First-principles data

| Formula | Case | Method | Remark | Result |
|---|---|---|---|---|
| the reaction CCHCH2CCCH2CH2CO* + O* → CCHCHCCCH2CH2CO* + OH* on Ir(211) | - | rev-vdW-DF2 | this method missed its lab check | activation energy E_a (reference: reactants adsorbed separately) 1.32 eV |
| Rh(cyclo-CCHCHCHCH)(CH2CHCHCH2)* → Rh(CH2CHCHCH2)* + cyclo-CCHCHCHCH* on Rh(111) | - | harmonic transition-state theory on RPBE//rev-vdW-DF2 | - | base-10 logarithm of the forward reaction rate constant in s⁻¹ at 200 °C 2.4; base-10 logarithm of the forward reaction rate constant in s⁻¹ at 300 °C 4.2; base-10 logarithm of the forward reaction rate constant in s⁻¹ at 400 °C 5.5; log10(k_rev/s⁻¹) at 300 °C, per site at unit coverages 10.8 |
| the aqueous cleavage of the Si-N bond of Si(NH2)3-NHSi(OH)3 (a cluster model of silicon nitride) by HF with H3O⁺ | 3 further explicit waters, etchant at 1 mol/L, its parts already together, associative path | ωB97M-V/C-PCM//B3LYP-D4 | this method missed its lab check | ΔG(INT4) vs. separated reactants (adduct, 25 °C) -175.0 kJ/mol; ΔG(TS5) vs. separated reactants (2 H transfers, 25 °C) -82.0 kJ/mol; ΔG(INT5, adduct) at 25 °C relative to separated reactants -135.4 kJ/mol; Gibbs energy of the sixth transition state relative to the separated reactants (2 H transfers, 25 °C) -119.8 kJ/mol; Gibbs free energy change ΔG from the free reactants to the 6th intermediate (adduct) at 25 °C -156.9 kJ/mol; Gibbs free energy of intermediate 7 (adduct) relative to the separated reactants at 25 °C -135.1 kJ/mol |
| an extra Ir atom in amorphous Ta75Si25 | relaxed from the largest voids, mean over sites | r²SCAN | a learned potential made the glass | q_Bader(Ir) at the energy minimum -2.02 e; Bader atomic volume of Ir in the relaxed resting position 21.0 Å3; local magnetic moment of Ir in the relaxed position 0.0 Bohr magnetons; nearest-neighbour distance from Ir at its equilibrium position 2.37 Å |